{"formula": "Co(CH3N(CH2)CH2CH2N(CH3)CH3)Cl2(ads) on CoAl(110) (Al/Co termination)", "xc": "rev-vdW-DF2", "shortest Co-Al distance (adsorbate Co, surface Al) [Å]": 2.44, "nearest-neighbour distance from adsorbate Co to surface Co [Å]": 2.55, "shortest C-Co distance (adsorbate C, surface Co) [Å]": 2.03, "shortest H-Co distance (adsorbate H, surface Co) [Å]": 1.69, "shortest Cl-Co distance (adsorbate Cl, surface Co) [Å]": 2.29, "shortest Cl-Al distance (adsorbate Cl, surface Al) [Å]": 2.54}